Compound & Symmetry & Case & Functional & Remark & Result \\
\hline
Hg3STe2 & Imm2 & (100) surface, 11.2 Å film & r²SCAN+D4 & - & electron affinity χ 4.53 eV \\
In3Te4 & R-3m, #166 & lead incorporated on the indium sublattice (Pb_In) (site 1 of 2), 1 out of 12 & r²SCAN+D3(BJ) & - & ΔE_sub 0.15 eV \\
CdIn2O4 & I4_1/amd, #141 & tungsten incorporated on the cadmium sublattice (W_Cd), 1 out of 4 & PBEsol+SOC & doubtful: the moment doesn't fit the electron count, so bands are partly filled on this k-mesh & total magnetic moment per cell 1.818 μB; max. atomic spin moment m_s 1.246 μB; magnitude of the largest atomic orbital magnetic moment 0.289 μB \\
Ba2SrIn & P1, #1 & lanthanum incorporated on the barium sublattice (La_Ba) (11-fold site), 1 out of 16 & MS1 & doubtful: it includes the strain energy of another functional's geometry & ΔE_sub 0.33 eV \\
CoC4N2H4Cl2 & - & phosphorus incorporated on the carbon sublattice (P_C) in a sheet, 1 out of 8 & HISS & doubtful: the run may have ended in a false, metastable or unconverged electronic or spin state & electron affinity χ 4.27 eV \\
delta-AuSn & - & palladium incorporated on the gold sublattice (Pd_Au), 1 out of 16 & r2SCAN & - & a 4.335 angstrom; unit cell dimension c 5.606 angstrom; mean dopant-site bond length (CN = 8) 2.792 angstrom; change in cell volume per atom -0.836 % \\
Ti2WCu4Al & P21/m & - & PBEsol+DMFT & - & maximum long-time d-shell magnetic moment in the paramagnetic phase 0.271 μB; largest instantaneous d-shell moment m_inst 1.687 μB; ratio of the quasiparticle effective mass to the band mass 1.155 \\
Heusler TiCo2Al & - & - & r2SCAN & - & calculated energy band gap 0.00 eV \\
(100)-oriented orthorhombic LuFeO3 surface & - & thickness t = 5.5 Å & r²SCAN+rVV10 & doubtful: it includes the strain energy of another functional's geometry & specific surface energy 1.56 J/m^2 \\
ScBiSb2Se6 & Cm & sheet, 1 layer & HISS & - & calculated smallest direct gap 2.046 eV; orientationally averaged effective hole mass (harmonic average) 0.808 m_0 \\
Sn2PtS5Se & Cm, #8 & - & PET-MAD-S 1.6+D3(BJ) (machine-learned potential) & - & incompressibility 43 GPa \\
Rb2PdSe2 & Immm, #71 & cesium incorporated on the rubidium sublattice (Cs_Rb), 1 out of 16 & HSE12s & - & calculated largest gap near E_F 1.835 eV; calculated highest occupied to lowest unoccupied eigenvalue gap 1.835 eV \\
skutterudite LaPt4Ge12 & - & neutral carbon interstitial (C_i), 34-atom supercell & PBEsol & - & density of electronic states g(E) within roughly 0.4 eV on either side of the Fermi level 0.376 states/eV per atom \\
BaPt3As & Cmcm & (100) surface, 12.7 Å film & HSE06 & - & density of electronic states g(E) within roughly 0.2 eV on either side of the Fermi level 0.212 states/eV per atom \\
(001)-oriented Sn3Ge4 surface & C2/m, #12 & hydrogen-terminated film, 12.8 Å thick & HISS & - & calculated energy band gap 1.16 eV \\
SrAs2Se2S2 & P1, #1 & - & PBEsol & - & volume per atom 26.7 Å3/atom \\
LaB4C4 & P-6m2, #187 & - & MS2 & - & formation enthalpy -0.15 eV/atom \\
AgAu3Cu2Ga4 & Amm2, #38 & - & BEEF-vdW & doubtful: it includes the strain energy of another functional's geometry & ΔH_mix relative to Ag2CuGa2 (I4mm) and Au2CuGa2 (I4mm) -4.403 meV/atom \\
HfSn3S6Se2 & Pm & neutral Se vacancy (site 2 of 2), 24-atom cell & LDA & doubtful & total magnetic moment per cell 0.165 μB; max. atomic spin moment m_s 0.022 μB \\
wolframite-type ScNbO4 & - & sodium incorporated on the niobium sublattice (Na_Nb), 1 out of 4 & r²SCAN+D3(BJ)-ATM & - & total magnetic moment per cell 4 μB; max. atomic spin moment m_s 0.804 μB \\
Sc2Pt4AlSi & Amm2, #38 & silver incorporated on the platinum sublattice (Ag_Pt) (next to 2 Al, 4 Pt, 4 Sc and 1 Si), 1 out of 24 & r2SCAN & - & a 7.116 angstrom; b lattice parameter 3.584 angstrom; unit cell dimension c 10.15 angstrom; mean dopant-site bond length (CN = 11) 2.845 angstrom; change in cell volume per atom 0.361 % \\
Nb4VSi3 & C2/c, #15 & neutral vanadium monovacancy (v_V), 32-atom cell, chemical potentials of the pure elements & r2SCAN & - & formation energy E_f 3.12 eV \\
Al4InGaN2As4 & Cm, #8 & - & PBEsol & - & formation enthalpy -0.27 eV/atom \\
(110)-oriented AuBi surface & Fm-3m, #225 & thickness t = 10.3 Å & HSE06 & - & calculated energy band gap 0.00 eV \\
PtB & - & (100) film, about 8 Å thick & r2SCAN & - & calculated energy band gap 0.00 eV \\
wurtzite CdS & P63mc & Ge substituting for Cd, 1 in 18 & r2SCAN & - & ΔE_sub 2.01 eV \\
Pd2Ag5 & C2/m, #12 & - & PBEsol & - & density of electronic states g(E) within roughly 0.4 eV on either side of the Fermi level 0.289 states/eV per atom \\
Ta2CrFe3 & R-3m, #166 & - & PBEsol & - & net spin moment 0.22 Bohr magnetons per atom \\
(11-20)-oriented InMnVF6 surface & P312, #149 & thickness t = 5.5 Å & HSE06 & - & electron affinity χ 2.50 eV \\
Pb4SnSSe4 & R3m, #160 & - & PBEsol & - & calculated highest occupied to lowest unoccupied eigenvalue gap 0.054 eV \\
(110)-oriented InAl5 surface & P4/mmm, #123 & thickness t = 8.3 Å & r²SCAN+rVV10 & - & specific surface energy 0.94 J/m^2 \\
BaPtZn4 & Pmma, #51 & neutral zinc monovacancy (V_Zn) (site 2 of 3), 24-atom supercell & r2SCAN & - & density of electronic states g(E) within roughly 0.4 eV on either side of the Fermi level 0.446 states/eV per atom \\